lanthanum dititanate (La2Ti2O7) [#4], Zr_La, Wyckoff site 2a, x = 0.28, y = 0.1, z = 0.61; r2SCAN with HSE06 band edges; unpaired electrons (charge +1): 0.00; unpaired electrons (charge 0): 1
tungsten trioxide (WO3) [#14], Li_i, at the defect's most favorable μ limit; r2SCAN with HSE06 band edges; formation energy with Fermi level at valence band top (charge +1): -2.69 eV; formation energy with Fermi level at valence band top (charge 0): 0.39 eV
Co0.762Ni0.238Si2 [#225], chemically disordered alloy; r²SCAN; formation energy: -0.4 eV/atom
Ge3SbSe6 [P21/m], (10-1) surface, ending in Se over Ge; r2SCAN+rVV10; surface energy: 0.3 J/m2
BiScS2 [P3m1]; r2SCAN+rVV10; formation energy: -1.4 eV/atom
Nb7B6C3 [#65], (021) slab, outermost layer Nb, subsurface C and, on the other side, outermost layer Nb, subsurface Nb; r²SCAN; mean surface energy: 3.45 J/m²; mean tensile surface stress averaged over directions: 1.8 N/m
SrAgP [#194], Fe_Ag, at the defect's most favorable μ limit; r2SCAN with HSE06 band edges; formation energy with Fermi level at valence band top (charge +1): 0.64 eV; formation energy with Fermi level at valence band top (charge 0): 0.76 eV; formation energy with Fermi level at valence band top (charge -1): 1.71 eV
Tm4O4(BO3)Cl [#14], Mg_Tm, Wyckoff 4e, x = 0.32, y = 0.61, z = 0.78; r2SCAN with HSE06 band edges (remark: further charges may be stable); emission width at 300 K (electron capture at charge 0): 0.78 eV
Dy(H2PO2)3 [#12]; HSE06 (remark: 4f levels left out); computed layer band gap: 6.55 eV
CrCoRh6 [P4/mmm], neutral Co vacancy, Co-rich; r²SCAN; unrelaxed formation energy: 1.64 eV; change of net moment: 4 μB
AgCoPtO4 [#74], (001) slab, outermost layer a half-occupied layer of Ag, subsurface 2 O, from the bulk band edges; r2SCAN+U; ionization potential: 5.6 eV
SnSe2 [R-3m], (10-17) surface, ending in Se over Sn; r2SCAN+rVV10; outer atoms move out from slab middle (Se): -0.10 Å